First-principles data

Calculations on Co$_{2}$TiZr$_{2}$Si$_{3}$ in Cmc2$_{1}$ with AM05 yield a near-Fermi-level density of states (DOS, window half-width ≈ 0.4 eV) of 0.794 states/eV per atom.